Simulation summary

DFT-PBEsol run on As1 B2 Na6 P3 in R3, #146 finished: lowest zone-center optical phonon frequency (negative if imaginary) = 77.85 cm^-1, mean clamped-ion dielectric constant = 5.648, mean long-wavelength refractive index = 2.377, birefringence Δn (ne − no) = 0.737
DFT-r2SCAN run on WV2C2 in R-3m finished: formation energy = -0.3 eV/atom
DFT-r2SCAN run on B1 Cr2 In1 in P6₃/mmc, #194 finished: D_calc = 7.159 g/cm³, mean NN distance = 2.254 angstrom, lattice parameter a = 3.034 angstrom, unit cell dimension c = 13.36 angstrom, ⟨dNN⟩ (In site, 12-fold coordination) = 2.955 angstrom
DFT-HSE06 run on O4 Sr3 V1 in P2/c, #13 finished: formation energy = -2.6 eV/atom
DFT-HSE06 run on Al2 Ge1 Se1 in I-42d, #122 finished: electron effective mass = 0.36 m_0
DFT-PBEsol run on anticotunnite lithia, +1% uniaxial strain along [010], other dimensions held finished: static dielectric constant ε0 = 14 [measured: unstrained Li2O (Fm-3m): static permittivity 8.8 (polycrystal, 298 K)]
DFT-PBEsol run on Ga1 Mg4 Nb1 O8 in F-43m, #216 (remark: doubtful) finished: electron effective mass = 2.82 m_0
MACE-MPA-0 (machine-learned potential) run on Hf1 Ni6 Sn1 in P-6m2, #187 finished: C44 = 56.65 GPa, ν (Hill average) = 0.344, isotropic aggregate VP = 4.945 km/s, speed of sound (shear waves, polycrystal) = 2.413 km/s, Debye characteristic temperature from elastic data = 343.9 K
PBEsol+D3(BJ) run on Be1 Se2 Te1 Zn2 in P3m1, #156 finished: calculated VBM–CBM gap = 1.3 eV
DFT-HSE06 run on Ru1 Ti3 W2 in P4/mmm, #123 finished: lowest zone-center optical phonon frequency (negative if imaginary) = 81.30 cm^-1
BLYP run on Ge1 Si4 in I-4m2, #119, at 1.5 GPa finished: lowest zone-center optical phonon frequency (negative if imaginary) = 87.30 cm^-1
PET-MAD-S 1.6 (machine-learned potential) run on S2 Sc2 Se1 in Immm, #71 finished: Hill shear modulus = 38.56 GPa, Young's modulus E in the Hill approximation = 94.17 GPa, ν (Hill average) = 0.221, isotropic aggregate VP = 5.643 km/s, speed of sound (shear waves, polycrystal) = 3.377 km/s, Debye characteristic temperature from elastic data = 391.8 K
Stillinger-Weber (force field) run on Cd4 S1 Te4 Zn1 in R3m, #160, -0.5% biaxial strain in the (11-20) plane finished: volume per atom = 31 Å3/atom
DFT (LDA) run on As1 Sb1 Sc2 Se6 in Pm, #6 finished: calculated VBM–CBM gap = 0.5 eV
SCAN run on Ag1 Cl4 Cu3 in I-42m, #121 finished: calculated VBM–CBM gap = 0.6 eV
DFT-PBEsol run on Cu2 Se1 Sn1 Te3 Zn1 in Cm, #8, +1% biaxial strain in the (001) plane finished: volume per atom = 27 Å3/atom